Computed values

At the HSE06 level, neutral calcium on the magnesium site in Ca2MgAu (P4/mmm) (32 atoms/cell) shows an electronic DOS in a window of about ±0.4 eV centered on the Fermi energy of 0.595 states/eV per atom.

According to rev-vdW-DF2, Cu substituting for Pt (site 3 of 3) in RhPt5 (P4/mmm) (1 in 45) (remark: doubtful: it includes the strain energy of another functional's geometry) has a substitution energy of -0.14 eV.

At the HSE06 level, a (11-20)-oriented surface of BaIrNiCu (R3m) (4.2 Å thick layer) (remark: doubtful) shows an electron work function of 3.61 eV.

At the HSE06 level, a (10-11)-oriented surface of Au7Ag6 (R-3m) (13.9 Å thick layer) (remark: doubtful: the k-mesh, or the interpolation on it, may be too coarse) shows an electronic DOS in a window of about ±0.2 eV centered on the Fermi energy of 0.219 states/eV per atom.

At the PBEsol level, copper at the nickel position in NiTeO (P4/nmm) (sublattice concentration 1/8) shows an electronic DOS in a window of about ±0.4 eV centered on the Fermi energy of 0.681 states/eV per atom, a spin polarisation in the vicinity of the Fermi level of 1.10 % and a maximum local spin moment of 0.132 μB.

At the GAM level, a (100)-oriented surface of Ti4TaN4 (I4/m) (13.3 Å thick layer) shows an electronic DOS in a window of about ±0.2 eV centered on the Fermi energy of 0.508 states/eV per atom.

At the r²SCAN+SOC level, neutral titanium on the silicon site in TaTi2C2Si (P-3m1) (48-atom simulation cell, with respect to the elemental phases) (remark: doubtful: it includes the strain energy of another functional's geometry) shows a formation energy E_f of 1.39 eV.

At the HSE06 level, a (110) slab of NaBa2RuO6 (thickness t ≈ 12 Å) (remark: doubtful) shows a calculated electronic band gap of 0.76 eV.